DFT results

When tetragonal Al4 Ru1 Y5 (P4/mmm) is calculated with MS-PBEl (remark: doubtful: it includes the strain energy of another functional's geometry), the formation energy per atom is -0.42 eV/atom.
We ran r2SCAN on monoclinic Br4 Cd1 I2 In1 Tl1 (C2) and found that its formation energy per atom is -1.04 eV/atom.
When hexagonal Ba1 O6 Sn1 Te1 (P$\bar{6}$c2) is calculated with vdW-DF2, the formation energy per atom is -1.93 eV/atom.
We ran LDA on tetragonal Ge1 P1 V1 (I4mm) and found that its formation energy per atom is -0.45 eV/atom.
We ran PBEsol on trigonal Au1 Co1 Cu1 Sn1 (P3m1) and found that its formation energy per atom is 0.17 eV/atom.
We ran HSE06+D3(BJ) on PtSn2Se6 (R-3) and found that its formation energy per atom is -0.48 eV/atom.
When orthorhombic Cu1 W2 (Fmmm) is calculated with r²SCAN-L, the formation energy per atom is 0.28 eV/atom.
We ran LAK on tetragonal Au1 Cu1 Sr4 (P4/mmm) (remark: doubtful: it includes the strain energy of another functional's geometry) and found that its formation energy per atom is -0.22 eV/atom.
We ran PBEsol on tetragonal Ga2 V2 Y1 (I4/mmm) and found that its formation energy per atom is -0.31 eV/atom.
We ran PBEsol on AlB3N2As2 (Cmm2) and found that its formation energy per atom is -0.05 eV/atom.
We ran LDA on orthorhombic Ge1 Ni1 Ti1 (Pnma) and found that its formation energy per atom is -0.77 eV/atom.
We ran PBEsol on trigonal Be1 Se1 Te1 Zn1 (P3m1) and found that its formation energy per atom is -0.52 eV/atom.
We ran LDA on rhombohedral ordered GaAs$_{0.25}$Sb$_{0.75}$ (R3m) (remark: doubtful: it includes the strain energy of another functional's geometry) and found that its formation energy per atom is -0.14 eV/atom.
We ran r²SCAN+D3(BJ) on orthorhombic Cd1 Li2 Se2 Si1 Te2 (Fmm2) and found that its formation energy per atom is -0.78 eV/atom.
When trigonal Cl6 Cs2 Ga1 Li1 (P$\bar{3}$m1) is calculated with r²SCAN-L, the formation energy per atom is -1.86 eV/atom.
When cubic ordered Mg$_{0.5}$Zn$_{0.5}$InF$_{3}$ (Fm$\bar{3}$m) is calculated with RPA@r²SCAN, the formation energy per atom is -2.56 eV/atom.
We ran SOGGA on monoclinic Hf1 S4 Sn1 (C2/c) (remark: doubtful: it includes the strain energy of another functional's geometry) and found that its formation energy per atom is -0.95 eV/atom.
We ran r²SCAN+rVV10 on CdPb3S3Se (R3m) and found that its formation energy per atom is -0.53 eV/atom.
We ran r2SCAN on monoclinic As2 Se1 Te2 (P2$_{1}$/m) and found that its formation energy per atom is 0.04 eV/atom.
When tetragonal Al1 Si1 Y1 (P4/nmm) is calculated with rev-vdW-DF2, the formation energy per atom is -0.55 eV/atom.
We ran HSE06 on orthorhombic Ag1 Se3 Sr1 Y1 (Cmcm) and found that its formation energy per atom is -1.71 eV/atom.
We ran vdW-DF3-opt2 on tetragonal As1 Ga1 In2 Sb2 (P$\bar{4}$m2) and found that its formation energy per atom is -0.11 eV/atom.
We ran PBEsol on orthorhombic In2 N1 P1 (Pmm2) and found that its formation energy per atom is 0.01 eV/atom.
When tetragonal ordered Cd$_{0.25}$Hg$_{0.25}$Zn$_{0.5}$Te (P$\bar{4}$2m) is calculated with PBEsol, the formation energy per atom is -0.32 eV/atom.
When trigonal Al2 Ni1 (P$\bar{3}$m1) is calculated with HSE06 (remark: doubtful: it includes the strain energy of another functional's geometry), the formation energy per atom is -0.34 eV/atom.
We ran PET-OMAD-S (machine-learned potential) on Ge5Si3 (Amm2) and found that its formation energy per atom is 0.01 eV/atom.
When La4PSbBi2 (P2/m) is calculated with PET-MAD-S 1.6 (machine-learned potential), the formation energy per atom is -1.44 eV/atom.
We ran MACE-MPA-0+D3(BJ) (machine-learned potential) on orthorhombic Be1 Hg2 O3 (Imm2) and found that its formation energy per atom is -1.09 eV/atom.
When cubic Ag3 Cu1 Mg4 Sb4 (P$\bar{4}$3m) is calculated with r2SCAN, the formation energy per atom is -0.28 eV/atom.
When orthorhombic ordered LuScS$_{2}$Br$_{1.5}$Cl$_{0.5}$ (Fmm2) is calculated with rVV10, the formation energy per atom is -2.14 eV/atom.
We ran MS2 on rhombohedral aluminum monoselenide (R3m) (remark: doubtful: it includes the strain energy of another functional's geometry) and found that its formation energy per atom is -0.82 eV/atom.
We ran r²SCAN+SOC on hexagonal Ge1 Na1 Sb1 (P6$_{3}$mc) and found that its formation energy per atom is -0.25 eV/atom.